First-principles data

CoLaSr(001) surface (Cmcm, #63), slab thickness = 3.9 Å
functional: r2SCAN
electronic density of states near the Fermi level (within about 0.2 eV): 0.933 states/eV per atom

Ni2TiHf(010) surface (P2_1/m, #11), slab thickness = 9.9 Å
functional: HSE06
electronic density of states near the Fermi level (within about 0.2 eV): 0.557 states/eV per atom

Pt3Al2 (P63/mmc), (0001) surface, 19.4 Å film
functional: SOGGA
electronic density of states near the Fermi level (within about 0.2 eV): 0.285 states/eV per atom

LaMg3, film, in (0001) orientation,, ca. 8 Å thick, outermost lanthanum exchanged for calcium
functional: PBEsol
remark: doubtful
electronic density of states near the Fermi level (within about 0.2 eV): 0.920 states/eV per atom